Crystal  Symmetry  Theory  Cell volume per atom [A^3/atom]
CaRuCoSi<sub>2</sub>  I-4m2  DFT (r2SCAN)  15.9
Tl4CdHgSi2Te8  P-42m  hybrid DFT (HSE06)  32.7
SrPbGe  Pnma  DFT (PBEsol)  28.6
Ni<sub>4</sub>SnGeS<sub>8</sub>  F-43m  PET-OMat-S (machine-learned potential)  18.0